First-principles data

formula & space group & theory & remark & top zone-centre optical mode [cm^-1] \\
\hline
TePCl & #156 & MACE-MPA-0+D3(BJ) (machine-learned potential) & without LO-TO splitting & 294 \\
TaPb2 & Fddd & PET-OMAD-S (machine-learned potential) & without LO-TO splitting & 165 \\
Cr7Si & #200 & MACE-MPA-0 (machine-learned potential) & without LO-TO splitting & 351 \\
Sn3SeTe2 & #164 & DFT (r2SCAN) & without LO-TO splitting & 141 \\
Mg2CdZn2S5 & #119 & WC & without LO-TO splitting & 413 \\
Cs2LiRhF6 & P-3m1 & PET-MAD-S 1.6 (machine-learned potential) & without LO-TO splitting & 543 \\
KBi2NbO6 & #146 & MACE-MPA-0 (machine-learned potential) & without LO-TO splitting & 641 \\
Ag4Ni5 & #139 & EAM (force field) & without LO-TO splitting & 265 \\
IrNiFe2Ag3 & #8 & SevenNet-l3i5 (machine-learned potential) & without LO-TO splitting & 280 \\
Fe6CdSi & #166 & PET-OMat-S (machine-learned potential) & without LO-TO splitting & 375 \\
C8H7BrS2 & P-1 & rVV10 & without LO-TO splitting & 3146 \\
MgTiCdGa & #47 & PET-OMat-S (machine-learned potential) & without LO-TO splitting & 282 \\